Calculated properties

Formula	Symmetry	Theory	Computed energy band gap [eV]
ReW2VZr2O16	P-1	HSE06	3.7